{"compound": "In2AlAs3", "space_group": "I-4m2", "system": "(100) surface, 8.4 Å film", "method": "r²SCAN", "calculated direct band gap [eV]": 1.423}
{"compound": "L10 PtFe(110) surface", "space_group": "P4/mmm, #123", "system": "5.7 Å film", "method": "PBEsol", "calculated band gap E_g [eV]": 0.00}
{"compound": "rock-salt ScN", "space_group": "Fm-3m", "system": "(001) surface, 4.5 Å film", "method": "PBEsol", "surface energy σ [J/m^2]": 1.33}
{"compound": "YScCu2", "space_group": "P4/mmm, #123", "method": "PBEsol", "calculated density [g/cm³]": 5.914, "⟨d_NN⟩ [Å]": 2.876, "avg. distance from Y to its 8 NNs [Å]": 2.876, "avg. distance from Sc to its 8 NNs [Å]": 2.876}